Calculated properties

MACE-MPA-0 (machine-learned potential) gives a freestanding sheet of InSbS3 (lattice parameters set to InSbSe3 values) a lowest q = 0 optical phonon frequency ν_opt (minus sign if imaginary) of -36.99 cm^-1.
PET-MAD-S 1.6 (machine-learned potential) gives YH2F (#123) a lowest q = 0 optical phonon frequency ν_opt (minus sign if imaginary) of -29.46 cm^-1.
DFT-LDA gives Al2NP (P3m1) a lowest q = 0 optical phonon frequency ν_opt (minus sign if imaginary) of 149.9 cm^-1.
DFT (PBE) predicts that MgSiAs2 (P3m1) has a lowest q = 0 optical phonon frequency ν_opt (minus sign if imaginary) of 51.71 cm^-1.
PET-OMat-S (machine-learned potential) gives a freestanding sheet of WSSe a lowest q = 0 optical phonon frequency ν_opt (minus sign if imaginary) of 196.2 cm^-1.
DFT-LDA predicts that CaCdSi2O6 (C2/c) has a lowest q = 0 optical phonon frequency ν_opt (minus sign if imaginary) of 74.42 cm^-1, an average ε_∞ of 3.290 and a directionally averaged long-wavelength refractive index of 1.814.
DFT (PBE) predicts that chalcopyrite GaAgS2 (#122) (starting from the monoclinic Cc structure) has a lowest q = 0 optical phonon frequency ν_opt (minus sign if imaginary) of 35.00 cm^-1.
SevenNet-0 (machine-learned potential) gives BiCdK (#129) a lowest q = 0 optical phonon frequency ν_opt (minus sign if imaginary) of 43.61 cm^-1.
DFT (PBE) gives CuO (P42/mmc) (+0.75% biaxial strain in the (001) plane) a lowest q = 0 optical phonon frequency ν_opt (minus sign if imaginary) of 174.0 cm^-1.
MACE-MPA-0 (machine-learned potential) predicts that Al3In2N2As3 (#160) has a lowest q = 0 optical phonon frequency ν_opt (minus sign if imaginary) of 32.84 cm^-1.
PET-OMAD-S (machine-learned potential) gives HfTiC2 (P4/mmm) a lowest q = 0 optical phonon frequency ν_opt (minus sign if imaginary) of 207.8 cm^-1.
PBE+D3(BJ) predicts that CuPt-ordered GaInP2 has a lowest q = 0 optical phonon frequency ν_opt (minus sign if imaginary) of 61.18 cm^-1.